crystal, space group, system, functional, remark, result
NbS2I2, C2/m, -, r2SCAN+D4, -, volume 29.5 Å³ per atom
Ti2Ge3As, Cmcm, (010) facet, r2SCAN meta-GGA, -, surface energy 0.91 J/m²
Ti3Mg13O14, Pm-3m, V_Ti⁰, r2SCAN meta-GGA, -, change of the net moment by a vacancy 2 μB
Ni4GeAs, Pnma, -, r2SCAN meta-GGA, -, shear modulus 38 GPa; Young's modulus 106 GPa
BeZn4S5, I-4m2, -, r2SCAN meta-GGA, -, formation energy -1.01 eV per atom
Bi4GeSe7, P-3m1, -, r2SCAN+D4, -, density 7.17 g/cm³; energy above competing phases 17 meV/atom
Nb2IrLi15O15, C2/m, -, r2SCAN meta-GGA, the magnetic order is undecided, net magnetic moment 0.06 μB per atom
CdMgS2, P4_12_12, -, r2SCAN+rVV10, -, volume 24.8 Å³ per atom
La3VO7, Pnma, -, r2SCAN meta-GGA, -, density 6.02 g/cm³; energy above competing phases 47 meV/atom; cohesive energy 6.72 eV/atom
ThLaB4C2, R-3m, (10-17) facet, r2SCAN meta-GGA, -, surface energy 1.58 J/m²
V4RbO10, P2_1/m, -, r2SCAN meta-GGA, -, volume 16.7 Å³ per atom
Ca5MgO6, P-3m1, -, HSE06 hybrid DFT, -, calculated band gap 5.41 eV
Sr2InPaO6, P21/c, -, r2SCAN meta-GGA, -, volume 14.9 Å³ per atom
Ti2Zr2N3, R-3m, -, r2SCAN meta-GGA, -, elongation of the equilibrium shape 1.06; flatness of the equilibrium shape 1; share of the equilibrium shape on its main form of face 91 %; mean surface energy of the equilibrium shape 1.70 J/m²; formation energy of a 5 nm particle -1.506 eV per atom; sphericity of the equilibrium shape 0.83
Ta2Cu4La2Ba4O17, P4/mmm, (113) facet, r2SCAN meta-GGA, -, surface energy 1.05 J/m²
V2O5, P63/m, -, r2SCAN+D4, -, shear modulus 24 GPa; Young's modulus 59 GPa
N2H7AgAl2F8, P1, -, r2SCAN meta-GGA, -, density 3.00 g/cm³; energy above competing phases 65 meV/atom; cohesive energy 4.19 eV/atom
YBi2ScO8, C2/c, -, r2SCAN+rVV10, -, density 7.32 g/cm³; energy above competing phases 10 meV/atom; cohesive energy 5.28 eV/atom
MoLu2O6, P321, -, r2SCAN+U, -, density 7.83 g/cm³
Re2O5F, P4/mmm, -, r2SCAN meta-GGA, -, volume 13.5 Å³ per atom
Ta2CS2 (tantalum carbosulfide), P3m1, -, HSE06 hybrid DFT, -, calculated band gap 0.00 eV
Zn(NH2)2, I-42d, -, r2SCAN meta-GGA, -, hole self-trapping energy 0.69 eV; depth of the self-trapped hole's level 1.48 eV
Ba2AsO4Cl, Pbcm, -, r2SCAN meta-GGA, -, formation energy -2.61 eV per atom
Ac3LaO6, P-3m1, -, HSE06 hybrid DFT, -, formation energy -3.43 eV per atom
CaIr2As2, P3221, -, HSE06 hybrid DFT, -, calculated band gap 0.67 eV
Ir3RuY2, R-3m, (10-14) facet, r2SCAN meta-GGA, -, work function 3.94 eV
Pd7Sc8Ba2Sb8S2, P-4m2, -, r2SCAN meta-GGA, -, formation energy -1.29 eV per atom
MnTiSi, Pnma, -, r2SCAN meta-GGA, -, mean energy of a set of vacancies 2.40 eV
Ca3AlP3, Pnma, (001) surface, r2SCAN meta-GGA, -, surface energy 0.69 J/m²
GaSeBr, R3m, (11-20) surface, r2SCAN+rVV10, -, surface energy 0.42 J/m²
V4Al3NiO16, P-1, -, r2SCAN+U, -, shear modulus 70 GPa; Young's modulus 174 GPa
GaBiO3, Ia-3, -, r2SCAN meta-GGA, -, density 8.05 g/cm³; energy above competing phases 70 meV/atom; cohesive energy 4.36 eV/atom